First-principles data

With r2SCAN meta-GGA, we obtain for In2O3 (Ia-3) with Lu on 3.12% of the In sites (9.5×10²⁰ cm⁻³) (periodic array of neutral dopants, site beside 6 O, at the undoped r2SCAN lattice, site symmetry 2) (remark: not checked against measurements; another form is close in energy, and other methods may prefer it) a mean nearest-neighbor distance of Lu of 2.202 Å, a shortest nearest-neighbor distance of Lu of 2.154 Å, a longest nearest-neighbor distance of Lu of 2.255 Å, a displacement of Lu from the lattice site of 0.00 Å, a mean nearest-neighbor distance of the replaced atom in the undoped host of 2.189 Å and a mean linear lattice strain if the cell were freed of 0.042 %.